First-principles data

DFT (LDA) gives AlInAs2 (P-3m1) a mean density of states in a window of roughly ±0.2 eV centred on E_F of 0.454 states/eV per atom.

rev-vdW-DF2 predicts that HfSiTe (P4/nmm) (remark: doubtful) has a mean density of states in a window of roughly ±0.2 eV centred on E_F of 0.226 states/eV per atom.

DFT-PBEsol predicts that ZrVSe4 (P4/mmm) has a mean density of states in a window of roughly ±0.2 eV centred on E_F of 0.448 states/eV per atom, a spin polarization near E_F of 55.30 % and a largest single-site spin moment (m_max) of 1.795 Bohr magnetons.

PW91 predicts that Cu (Fm-3m) has a mean density of states in a window of roughly ±0.2 eV centred on E_F of 0.288 states/eV per atom and a mean Fermi velocity ⟨v_F⟩ of 11.12 10⁵ m/s.

DFT (LDA) predicts that lithium cadmium hydride (LiCdH₂) (P4/mmm) (under 10 GPa) has a mean density of states in a window of roughly ±0.2 eV centred on E_F of 0.145 states/eV per atom and a mean Fermi velocity ⟨v_F⟩ of 10.09 10⁵ m/s.

DFT-PBEsol predicts that the W-Al compound W₃Al (Immm) (under uniaxial strain of +3.6% in the [001] direction) has a mean density of states in a window of roughly ±0.2 eV centred on E_F of 0.681 states/eV per atom and a mean Fermi velocity ⟨v_F⟩ of 3.892 10⁵ m/s.

DFT (r2SCAN) predicts that vanadium tungsten nitride (VWN₂) (Pmn2₁) ((001)-plane biaxial strain: +4.5%, cell clamped out of plane) has a mean density of states in a window of roughly ±0.2 eV centred on E_F of 0.725 states/eV per atom, a strain energy of 65.83 meV/atom and a mean in-plane stress σ_∥ (positive = tensile) of 19.14 GPa.

DFT-PBE predicts that bismuth monotelluride (R3̄m) (under biaxial strain of +0.5% in the (0001) plane) has a mean density of states in a window of roughly ±0.2 eV centred on E_F of 0.667 states/eV per atom, a strain energy of 0.340 meV/atom and a mean in-plane stress σ_∥ (positive = tensile) of 0.354 GPa.

rev-vdW-DF2 predicts that tungsten arsenide (WAs) (I4₁md) has a mean density of states in a window of roughly ±0.2 eV centred on E_F of 0.662 states/eV per atom and a mean Fermi velocity ⟨v_F⟩ of 3.969 10⁵ m/s.

DFT-PBEsol gives C54 titanium digermanide (sheared by +1.8% between the [010] and [001] axes) a mean density of states in a window of roughly ±0.2 eV centred on E_F of 0.357 states/eV per atom, a strain energy of 0.989 meV/atom and a shear stress of 1.139 GPa.

vdW-DF-C09 gives AuBiSe2 (P3m1) a mean density of states in a window of roughly ±0.2 eV centred on E_F of 0.250 states/eV per atom and a mean Fermi velocity ⟨v_F⟩ of 4.046 10⁵ m/s.

DFT (LDA) gives the Ag-Al compound AgAl (Pm) a mean density of states in a window of roughly ±0.2 eV centred on E_F of 0.281 states/eV per atom.